Computed values

Compound	Symmetry	Functional	Site magnetic moment (max.) [μ_B]	Saturation magnetic polarisation Js [T]	Magnitude of the spin polarisation of the Fermi-level density of states [%]	FM stabilisation energy against the most favourable competing order [meV per magnetic atom]	observed
Sr₂MnReO₆	I4/mmm	r²SCAN	3.52	0.28	60	16	Sr2MnReO6 (double perovskite, P21/c): saturation moment per atom 0.28 μB (4.2 K, at 5 T)
HfMnRh₂	P4/mmm	r²SCAN	4.07	0.89	55	25	-